Simulation summary

BiSbSe2I2 (space group Pmc21, orthorhombic) by r2SCAN+rVV10 (remark: doubtful: it includes the strain energy of another functional's geometry) => formation energy -0.55 eV atom⁻¹
MoSSe (space group P63mc, hexagonal), atomically thin sheet, 2L by LDA (remark: doubtful) => EA 3.69 eV